Simulation summary

| Crystal | Case | Method | Remark | Harmonic vibrational frequency [1/cm] |
|---|---|---|---|---|
| OH-terminated α-cristobalite SiO2(101) with 4.9 single Si-OH groups per nm² | band of the Si-O stretch of OH bonded to Ru and Si (one mode per cell) at the reacting site after the step O-Ru(C5H5)(CO)2* + H2O → O-Ru(OH)(CO)2* + CpH (earlier: RuCpEt(CO)2 binds at O-H and loses Et as C2H6), 1.6 nm² cell | PBEsol | such values missed their lab check in r2SCAN+rVV10; the product may have lower forms | 816 |